DFT results

α-cristobalite SiO2(101) slab with single (Q3) silanols at a coverage of 4.9 nm⁻², C atom (bonded to 3 H and C; one of 5 alike) of intact adsorbed Nb(OEt)5, surface concentration Γ = 0.61 nm⁻²; HSE06 ΔSCF on r²SCAN+rVV10 geometries (remark: its lab check passed, but had no case like this); carbon 1s ionisation energy referred to the adsorbate-free surface's vacuum level after calibration against a single measured line: 289.79 eV
adsorbed PH3 on Ir(111); RPBE//rev-vdW-DF2 (remark: the same calculation in rev-vdW-DF2 missed its lab check on binding energies; some starts fell apart, so it may be short-lived); ΔG_ads (harmonic approximation, 200 °C, 10 Pa): -0.13 eV; ΔG_ads (harmonic approximation, 300 °C, 10 Pa): 0.09 eV; ΔG_ads (harmonic approximation, 400 °C, 10 Pa): 0.31 eV
a-Al2O3 on a-InGaZn4O7, O atom (bonded to 1 Sn at 1.97 Å, 1 In at 2.15 Å and 2 Zn at 2.15 to 2.25 Å; bonded to the added Sn; 3.6 Å into the amorphous InGaZn4O7 from the interface) at Sn on Zn's site with added H (charge +3; 3.3 Å into the amorphous InGaZn4O7 from the interface) in a stack; r²SCAN ΔSCF on HSE06 geometries (remark: atoms' shifts narrowly missed their lab check; one small model of the interface); O 1s chemical shift relative to the same atom in the absence of the defect: 1.49 eV
reaction Ru(acac)3* + O* → Ru(CH3C(O)CHC(CH2)O)(acac)2* + OH* on Ru(0001) precovered with 5.0 O per nm², 1.59 nm² cell, acac: acetylacetonate; RPBE//rev-vdW-DF2; energy barrier measured from the isolated adsorbed reactants: 1.01 eV
Y–Gd co-doped polar o-phase ZrO2 (Pca2_1) with Y on 6.25% and Gd on 6.25% of cation sites, compensated by vacancies on 3.12% of O sites, cell and ions relaxed to zero stress, single Zr28Y2Gd2O62 SQS cell, single-domain state, 1 along the long axis, 3 along P measured from the fluorite phase; DFT-r2SCAN (remark: not checked against measurements; a more distorted form of the stress-free polar phase is lower); piezoelectric stress coefficient e33: -0.83 C/m2; piezoelectric stress coefficient e31: -0.52 C/m2; piezoelectric stress coefficient e32: -1.15 C/m2; piezoelectric stress coefficient e15: -0.02 C/m2; piezoelectric stress coefficient e24: 0.79 C/m2
NbC in Fm-3m, No. 225, W diffusing by the vacancy mechanism, on the Nb sublattice, in a pair with one Nb vacancy; HSE06 on r²SCAN geometries (remark: not checked against measurements; a hybrid on so coarse a k-mesh is unreliable in a metal; activation energies built on it missed their lab check); barrier to long-range 3D migration: 4.61 eV
the aqueous cleavage of the Si-N bond of Si(NHSiH3)2F-NHSiH3 (a cluster model of silicon nitride) by F⁻, 3 further explicit waters, etchant at 1 mol/L, associative path; PBE0-D3(BJ)/SMD//B3LYP-D4 (remark: this method missed its lab check; the change with temperature is unreliable; ωB97M-V's Si-N barriers are far below those from measured etch rates); log10 of the pseudo-first-order Eyring rate constant per bond in s⁻¹ at 80 °C and 1 mol/L etchant: -2.3
acetylacetone (enol) adsorbed on amorphous Si3N4 with 4.3 NH2 and 4.3 NH per nm², coverage 0.86 per nm², intact; RPA+rSE@PBEsol//r²SCAN+rVV10 (remark: not checked against measurements; one small patch, and a learned potential made the glass; the surface is metastable, as it has a lower form); ΔE_ads (negative means binding): -0.66 eV